Simulation summary

r2SCAN meta-GGA predicts that CoMnZrGe [F-43m] (-1.5% equibiaxial strain in (001)) (remark: without LO-TO splitting) has a highest zone-center phonon of 272 cm-1. r2SCAN meta-GGA gives NaHTe [C2] (remark: doubtful) an electron effective mass of 0.47 m_e.